{"formula": "Ag2VOF5", "sg": "#144", "xc": "PBE+U", "unit-cell parameter a [angstrom]": 5.565, "unit cell dimension c [angstrom]": 14.82}
{"formula": "WMo2", "sg": "#69", "case": "+3.6% shear, axes [100] and [001]", "xc": "revPBE", "calculated bandgap [eV]": 0.00}
{"formula": "Hf2TiN3", "sg": "#15", "xc": "r²SCAN", "DOS within ~0.4 eV of EF [states/eV per atom]": 0.367}
{"formula": "In4Se3S", "sg": "#6", "xc": "PBE+D3(BJ)", "E_form [eV atom⁻¹]": -0.51}
{"formula": "MgSc2SiO6", "sg": "P-6m2", "case": "on the lattice of MgIn2SiO6", "xc": "PBE", "mean nearest-neighbour distance [angstrom]": 1.918, "mean Sc-site bond distance (CN = 3) [angstrom]": 2.068}
{"formula": "V2Te3", "sg": "#148", "case": "ε_biax = +2% in the (0001) plane, all other strains zero", "xc": "PBE", "mean nearest-neighbour distance [angstrom]": 2.784, "min. V–1NN distance [angstrom]": 2.782, "first-shell V bond distance (max.) [angstrom]": 3.102}
{"formula": "EuSrO2", "sg": "#123", "xc": "PET-OMat-S (machine-learned potential)", "total energy with respect to the P2/m-ordered phase [meV per atom]": 5.754}
{"formula": "TiSnSe4", "case": "nanosheet, biaxial in-plane strain ε = +4.8%", "xc": "LDA", "work function Φ [eV]": 6.12}
{"formula": "Pd6Ge2Si", "sg": "#190", "xc": "SevenNet-l3i5 (machine-learned potential)", "E_form [eV atom⁻¹]": -0.58}
{"formula": "Cu", "sg": "Fm-3m", "observed": "shear modulus 46.4 GPa (annealed), Young's modulus 120 GPa (293 K, soft), C11 176.2 GPa (single crystal, extrapolated to 0 K), C12 121 GPa (fcc, single crystal, 298 K)", "xc": "LDA", "DOS within ~0.2 eV of EF [states/eV per atom]": 0.286, "⟨vF⟩ [10⁵ m/s]": 11.21, "Voigt–Reuss–Hill shear modulus [GPa]": 62.98, "Young's modulus (Voigt–Reuss–Hill average) [GPa]": 169.8, "second-order elastic constant C11 [GPa]": 229.3, "second-order elastic constant C12 [GPa]": 164.7}
{"formula": "Pb3S2Te", "sg": "#139", "case": "uniaxial [001] strain of -0.5%", "xc": "PET-OMat-S (machine-learned potential)", "atomic volume [Å³/atom]": 30.0}
{"formula": "CSn2SiO8", "sg": "#156", "xc": "PBEsol", "calculated bandgap [eV]": 1.31}